DFT results

HfVWSi₆ (Fmm2, No. 42) by r2SCAN+SOC => ΔEf -0.28 eV per atom
SrEuAu₂P₂ (Imm2, No. 44), using the SrCaAu₂P₂ cell parameters by PBEsol => average nearest-neighbor distance ⟨dNN⟩ 2.687 angstrom, average Eu-site bond length (12 nearest neighbors) 3.189 angstrom
Cs₂SeI₄ (I4/mmm, No. 139), +1.2% biaxial strain parallel to (001) by PBEsol => lowest q = 0 optical phonon frequency ν_opt (minus sign if imaginary) 15.06 1/cm, average high-frequency dielectric constant 3.933, n∞ (orientational average) 1.983
TaV₂SiC₄ (P3m1, No. 156), -1% biaxial strain parallel to (101̄0) by HSE06 => V/N 11.5 Å^3/atom